Crystal & Space group & Method & Calculated Eg of the non-polar reference phase [eV] \\
\hline
Na6PbO5 (sodium lead oxide) & I4mm & DFT (r2SCAN) & 1.69 \\
Ba5O2P2 & Ima2 & r2SCAN+rVV10 & 1.08 \\